When a V_O–H pair near the amorphous Al2O3/1L MoS2 heterointerface (1.5 Å into the a-Al2O3 from interface 1) is calculated with HSE06+D3(BJ) (remark: one site in one model; includes a wider rearrangement of the stack; a lower structure may be missing; the passivant doesn't stay bonded at the defect; an unsure charge correction; its depth differs with its charge; not checked against measurements), the E_b relative to an isolated H atom (positive if bound), E_F at the valence-band maximum of monolayer MoS2 is 4.26 eV and the E_b relative to an isolated H atom (positive if bound), E_F at midgap of monolayer MoS2 is 3.20 eV. When Rh replacing Pt at the coherent twin interface with (111) twin plane in Pt (platinum) (Fm-3m, cubic) is calculated with r²SCAN, the magnetic moment of the rhodium atom on the lattice site closest to the fault is 0.76 μB and the m_Rh away from the fault (bulk-like site) is 0.69 μB. When a surface Si atom (bonded to 3 Co and 2 Si, and to Cl of the adsorbate; level with the adsorbate-free surface's top heavy atom; one of 2 alike) beside intact adsorbed MoCl5 on bare CoSi2(111), ending in a Si-Co-Si trilayer (coverage 0.91 per nm²) is calculated with r2SCAN+rVV10 (remark: at best metastable, as a reacted form is lower), the minimum bond distance r_min(Si–Co) is 2.20 angstrom, the largest bond length d(Si–Co) is 2.33 angstrom, the min. Si-Si bond distance is 2.55 angstrom, the longest Si-Si bond distance is 2.57 angstrom and the distance from surface Si to the bonded Cl atom of the adsorbate is 2.46 angstrom. We ran PBEsol + Landauer transport on Mn occupying Ti sites at the (131) twin plane in C54 TiSi2 (2.74 at./nm² of solute, a < b < c) (remark: the same calculation in r2SCAN missed its lab check on pure metals' clean boundaries; the functionals differ widely on the added resistance; what a magnetic solute adds depends strongly on the functional; the functionals differ on the solute's moment; may not be converged; its magnetic state is unsure) and found that its specific resistance for spin-up electrons is 4.74 fΩ m² and its AR_↓ is 4.74 fΩ m². When TiO2:Nd,H (rutile, 1 Nd_Ti + 1 H_i in 16 f.u.) (most stable configuration found, fully relaxed cell, P1 symmetry) is calculated with GGA-PBEsol (remark: not checked against measurements; the rutile cell is partly reconstructed; the rutile cell can't hold a distortion that may lower it; 4f levels left out), the calculated bandgap is 1.98 eV. When the gas-phase reaction Cu(Me-amd) + H2O → Cu(OH) + HMe-amd (Me-amd: N,N'-dimethylacetamidinato) is calculated with ωB97M-V//PBE0-D3(BJ) (remark: not checked against measurements), the Gibbs free energy of reaction at 500 K and 1 bar is 29 kJ/mol and the Gibbs free energy of reaction at 700 K and 1 bar is 24 kJ/mol. When the reaction AlH2(CH3)* → AlH(CH3)* + H* on Al/Ru-terminated RuAl(110) is calculated with optB88-vdW//rev-vdW-DF2 (remark: the same calculation in rev-vdW-DF2 missed its lab check; a bond is so stretched that an adsorbate may be little more than its pieces), the E_TS − E_IS, with the adsorbed reactant as initial state is 0.03 eV. We ran ωB97M-V/SMD//B3LYP-D4 on the second intermediate that forms as water, with the help of NH3, splits the Si–N bond of the silicon nitride model cluster Si(NH2)2F-N(SiH3)2 in aqueous solution (3 further explicit waters, etchant at 1 mol/L, associative path; at this point: adduct) and found that its Wiberg bond order (WBO) of the silicon–nitrogen bond to the leaving group is 0.67, its q_IAO(central Si) is 1.78 e, its IAO atomic charge on the departing N atom is -1.32 e and its Wiberg bond index of the newly formed Si–O bond is 0.52.